DFT results

Sr5Cd3Sb3F7 (P4/nmm); r2SCAN+rVV10; Young modulus 76 GPa